Compound; Theory; Si-P distance (new bond in the first product) [Å]; Si-P Mayer bond order (new bond in the first product); Hirshfeld charge on the Si in the first product [e]; H-C distance (new bond in the second product) [Å]; H-C Mayer bond order (new bond in the second product)
gas-phase reaction Si(CH₃)₃(N(CH₃)₂) + PH₃ → CH₃N(CH₃)Si(CH₃)₂PH₂ + CH₄; ωB97X-D3(BJ); 2.26; 1.05; 0.35; 1.10; 1.00